Calculated properties

According to PBEsol on HSE06 geometries, Sc on Hf's site next to Si on Hf's site in monoclinic HfO2 (P21/c) (charge -2, spin 1/2, about C1 symmetry, nucleus: O with 3 Hf at 2.06 to 2.15 Å, 2.78 Å from the atom with the most spin) has an isotropic ¹⁷O hyperfine coupling a of -26.9 MHz, an axial ¹⁷O hyperfine coupling b (A∥ = a + 2b) of -2.52 MHz, a quadrupole coupling eQVzz/h of ¹⁷O of -0.87 MHz and a net spin on the atom (in its Voronoi cell) of 0.035 electrons.